- SnPb2P2Se6 (P3): MS2 (remark: doubtful: it includes the strain energy of another functional's geometry) ΔE_mix vs. P-3 Sn3P2Se6 and P-3 Pb3P2Se6 3.728 meV atom⁻¹